Computed values

We ran r2SCAN+rVV10 on H2O (I41md) and found that its density is 1.01 g/cm³, its energy above competing phases is -344 meV/atom and its cohesive energy is 3.56 eV/atom. As measured, H2O (ice, P63/mmc) has a density of 917 kg/m³ (273 K) and a cohesive energy of 977.22 kJ/mol, or 3.3761 eV per atom (270 K, enthalpy of atomisation from thermochemical data).